[PBEsol] Sc4Ta3NbO16 (C2): volume = 11.6 Å³/atom
[r2SCAN] CdZn5Se4Te2 (P31m): volume = 25.4 Å³/atom